First-principles data

When the reaction HfCp(NMe2)3 → C11H22HfN3* + H* (by C-H scission; HfCp(NMe2)3 = (cyclopentadienyl)tris(dimethylamido)hafnium) at a full inhibitor layer of benzotriazole (bound by benzotriazole → C6H4N3* + ½ H2; 4.7 per nm²), less one molecule per cell, on clean Cu(111) (1.48 nm² supercell) is calculated with r2SCAN+rVV10 (remark: the inhibitors move aside, over an unknown barrier), the partial charge of the reacting Cu atom at the transition state from Bader analysis is 0.08 e, the partial charge of the reacting C atom at the transition state from Bader analysis is 0.57 e and the partial charge of the reacting H atom at the transition state from Bader analysis is -0.20 e.